Simulation summary

r2SCAN meta-GGA run on Cd2OSe (space group Pnma, no. 62) finished: average second-order on-site IFC of Cd atoms = 102 N/m, average second-order on-site IFC of O atoms = 139 N/m, average second-order on-site IFC of Se atoms = 87 N/m
r2SCAN+U run on GaAlVF6 (space group P312, no. 149) finished: average second-order on-site IFC of Ga atoms = 24 N/m, average second-order on-site IFC of Al atoms = 379 N/m, average second-order on-site IFC of V atoms = 254 N/m, average second-order on-site IFC of F atoms = 133 N/m
r2SCAN+U run on MnGaAlO4 (space group Cmcm, no. 63) finished: average second-order on-site IFC of Mn atoms = 133 N/m, average second-order on-site IFC of Ga atoms = 360 N/m, average second-order on-site IFC of Al atoms = 426 N/m, average second-order on-site IFC of O atoms = 245 N/m
r2SCAN meta-GGA run on SbO2F (space group C2/c) finished: average second-order on-site IFC of Sb atoms = 586 N/m, average second-order on-site IFC of O atoms = 263 N/m, average second-order on-site IFC of F atoms = 114 N/m
r2SCAN meta-GGA run on Mg6MnS8 (space group Fm-3m, no. 225) finished: average second-order on-site IFC of Mg atoms = 81 N/m, average second-order on-site IFC of Mn atoms = 193 N/m, average second-order on-site IFC of S atoms = 116 N/m
r2SCAN+U run on SrZnNiF6 (space group P-31c, no. 163) finished: average second-order on-site IFC of Sr atoms = 121 N/m, average second-order on-site IFC of Zn atoms = 186 N/m, average second-order on-site IFC of Ni atoms = 247 N/m, average second-order on-site IFC of F atoms = 103 N/m
r2SCAN meta-GGA run on Cs2Li2TiO4 (space group P-1, no. 2) finished: average second-order on-site IFC of Cs atoms = 46 N/m, average second-order on-site IFC of Li atoms = 77 N/m, average second-order on-site IFC of Ti atoms = 585 N/m, average second-order on-site IFC of O atoms = 175 N/m
r2SCAN meta-GGA run on NaSCN (sodium rhodanide) (space group Pnma, no. 62) finished: average second-order on-site IFC of Na atoms = 37 N/m, average second-order on-site IFC of C atoms = 752 N/m, average second-order on-site IFC of N atoms = 581 N/m, average second-order on-site IFC of S atoms = 222 N/m
r2SCAN+rVV10 run on Cd2Sn2SbP3 (space group C2, no. 5) finished: average second-order on-site IFC of Cd atoms = 89 N/m, average second-order on-site IFC of Sn atoms = 169 N/m, average second-order on-site IFC of Sb atoms = 145 N/m, average second-order on-site IFC of P atoms = 150 N/m
r2SCAN+rVV10 run on CuC6H8O4·2H2O (space group P-1, no. 2) finished: average second-order on-site IFC of Cu atoms = 236 N/m, average second-order on-site IFC of H atoms = 224 N/m, average second-order on-site IFC of C atoms = 826 N/m, average second-order on-site IFC of O atoms = 458 N/m
r2SCAN+rVV10 run on BiCuSe2 (space group Pnma, no. 62) finished: average second-order on-site IFC of Bi atoms = 96 N/m, average second-order on-site IFC of Cu atoms = 63 N/m, average second-order on-site IFC of Se atoms = 107 N/m
r2SCAN meta-GGA run on Cu2HgSiS4 (space group I-42m, no. 121) finished: average second-order on-site IFC of Cu atoms = 58 N/m, average second-order on-site IFC of Hg atoms = 68 N/m, average second-order on-site IFC of Si atoms = 272 N/m, average second-order on-site IFC of S atoms = 161 N/m
r2SCAN+rVV10 run on BaGa2Se4 (space group I422) finished: average second-order on-site IFC of Ba atoms = 60 N/m, average second-order on-site IFC of Ga atoms = 161 N/m, average second-order on-site IFC of Se atoms = 114 N/m
r2SCAN meta-GGA run on Gd2S3 (space group Pnma) finished: average second-order on-site IFC of Gd atoms = 124 N/m, average second-order on-site IFC of S atoms = 106 N/m
r2SCAN meta-GGA run on Zr3O (space group R-3c, no. 167) finished: average second-order on-site IFC of Zr atoms = 173 N/m, average second-order on-site IFC of O atoms = 163 N/m
r2SCAN meta-GGA run on MnPt5 (space group Cmmm, no. 65) finished: average second-order on-site IFC of Mn atoms = 126 N/m, average second-order on-site IFC of Pt atoms = 185 N/m
r2SCAN meta-GGA run on CoSbS (cobalt sulfoantimonide) (space group P213, no. 198) finished: average second-order on-site IFC of Co atoms = 205 N/m, average second-order on-site IFC of Sb atoms = 195 N/m, average second-order on-site IFC of S atoms = 165 N/m
r2SCAN meta-GGA run on double perovskite Sm2MgIrO6 finished: average second-order on-site IFC of Sm atoms = 193 N/m, average second-order on-site IFC of Mg atoms = 185 N/m, average second-order on-site IFC of Ir atoms = 620 N/m, average second-order on-site IFC of O atoms = 190 N/m
r2SCAN+rVV10 run on black elemental phosphorus finished: average second-order on-site IFC of P atoms = 193 N/m
r2SCAN meta-GGA run on NiAlCr4S8 (space group F-43m, no. 216) finished: average second-order on-site IFC of Ni atoms = 114 N/m, average second-order on-site IFC of Al atoms = 181 N/m, average second-order on-site IFC of Cr atoms = 190 N/m, average second-order on-site IFC of S atoms = 165 N/m
r2SCAN+rVV10 run on Ag2CdP2S6 (space group C2/c) finished: average second-order on-site IFC of Ag atoms = 60 N/m, average second-order on-site IFC of Cd atoms = 74 N/m, average second-order on-site IFC of P atoms = 350 N/m, average second-order on-site IFC of S atoms = 155 N/m
r2SCAN meta-GGA run on Al2CO (space group Pna21) finished: average second-order on-site IFC of Al atoms = 287 N/m, average second-order on-site IFC of C atoms = 375 N/m, average second-order on-site IFC of O atoms = 195 N/m
r2SCAN+rVV10 run on Mg2ZnBi2 (space group Ibam, no. 72) finished: average second-order on-site IFC of Mg atoms = 42 N/m, average second-order on-site IFC of Zn atoms = 57 N/m, average second-order on-site IFC of Bi atoms = 75 N/m
r2SCAN meta-GGA run on B6C (space group R-3m, no. 166) finished: average second-order on-site IFC of B atoms = 366 N/m, average second-order on-site IFC of C atoms = 483 N/m